O vacancy near the interface of an amorphous HfO2 layer on a WS2 monolayer, interface 1, depth 6.1 Å into a-HfO2, 3 hafnium neighbors; TASK (remark: one site in one model; shallow levels aren't counted; includes a wider rearrangement of the stack; a lower structure may be missing); charge state stable throughout the bandgap of single-layer WS2: 2 e